Computed values

| crystal | case | method | remark | result |
|---|---|---|---|---|
| aqueous [NiF(H2O)5]⁺ | octahedral, triplet | B3LYP-D4/C-PCM with no outer waters | - | d(Ni–F) 1.946 angstrom; shortest bond distance between nickel and an aqua ligand 2.104 angstrom; longest Ni–OH2 bond length 2.112 angstrom |
| InGaZnO4 quenched into the amorphous state at 270 K ps⁻¹ | O atom (bonded to 2 In and 2 Zn; 3.32 Å from the defect) at an O vacancy holding two H (charge +2; as one H on metal and a hydroxyl; the missing O was bonded to 1 In, 1 Ga and 2 Zn; nearest metals Ga at 1.8 Å, Zn at 2.1 Å, In at 2.3 Å, Zn at 2.5 Å and Zn at 3.3 Å) | LAK on r²SCAN geometries | such values missed their lab check; a learned potential made the glass | ¹⁷O quadrupolar coupling constant C_Q 2.43 MHz |
| amorphous In-Ga oxide (In:Ga = 1:1) | In atom (bonded to 5 O; 3.71 Å from the defect) at an O vacancy (charge +2; the missing O was bonded to 2 In and 1 Ga; nearest metals In at 2.2 Å, In at 2.4 Å, Ga at 2.8 Å, Ga at 3.1 Å and Ga at 3.4 Å) | r2SCAN | not checked against measurements; a learned potential made the glass; includes a lasting rearrangement of the glass; without the cell's charged background, about 0.2 eV higher per unit of positive charge; with the core hole its sign may differ | In 1s XPS binding energy shift (initial-state approximation) referenced to the mean of all In sites in the defect-free film 0.48 eV; initial-state chemical shift of the In 1s XPS binding energy from the same atom's defect-free value 0.39 eV |
| gas-phase reaction Al(N(CH3)2)(C2H5)2 → AlH(N(CH3)2)(C2H5) + C2H4 | - | r²SCAN+rVV10//PBE0-D3(BJ) | the same calculation in ωB97M-V missed its lab check | reaction enthalpy ΔrH at T = 298 K 124.2 kJ mol⁻¹ |